DFT results

Q: What does r²SCAN give for the recoil ejection of O from the surface of fluorinated rutile SnO2(110), with 4.7 terminal F and 4.7 bridging F per nm² (kick along the outward normal to the O atom, which has 3 O-Sn bonds to the surface and lies 2.02 Å below the highest atom, 1.29 nm² cell at 0 K) (remark: on a coarse k-mesh that may miss the band edges)?
A: The calculated band gap E_g of the slab prior to recoil is 2.16 eV.

Q: What does r²SCAN give for the recoil ejection of As from the surface of clean InAs(110) surface (kick along the outward normal to the As atom, which has 3 As-In bonds to the surface and is outermost, 1.57 nm² cell at 0 K) (remark: on a coarse k-mesh that may miss the band edges)?
A: The calculated band gap E_g of the slab prior to recoil is 1.71 eV.